| crystal | symmetry | system | theory | remark | result |
|---|---|---|---|---|---|
| (0001) TiMn2 surface | P63/mmc, #194 | top layer Mn, then Ti | r2SCAN | - | WF 3.50 eV |
| CoRu3 | P-6m2, #187 | dilute-limit Al incorporation | r2SCAN | it replaces Co; with a chemical potential of 0.0 eV for the replaced atom | solution energy referenced to the solute's elemental chemical potential -1.22 eV |